First-principles data

Formula; Symmetry; System; Method; Remark; Result
rutile SnO2; -; copper-for-tin substitution, in its lowest form at each charge; HSEsol; "the supercell may bias an open shell's anisotropy; not checked against measurements"; "lowest eigenvalue of the elastic dipole tensor in charge state +1, with the Fermi level at the VBM (positive for lattice expansion) -10.8 eV; intermediate principal value of the force dipole tensor (elastic dipole, positive for dilation of the crystal) in the +1 charge state, EF at the valence band top -6.5 eV; most positive principal value of the elastic dipole tensor for charge state +1, Fermi level pinned at the VBM (positive for an expansive defect) 4.8 eV"
ordered Hf0.5Zr0.5O2; No. 7; manganese-for-hafnium substitution, an ordered alloy, in its lowest form at each charge; r2SCAN meta-GGA; "the supercell may bias an open shell's anisotropy; not checked against measurements"; "lowest eigenvalue of the elastic dipole tensor in charge state -1, with the Fermi level at the VBM (positive for lattice expansion) -7.2 eV; intermediate principal value of the force dipole tensor (elastic dipole, positive for dilation of the crystal) in the -1 charge state, EF at the valence band top -4.0 eV; most positive principal value of the elastic dipole tensor for charge state -1, Fermi level pinned at the VBM (positive for an expansive defect) 3.8 eV"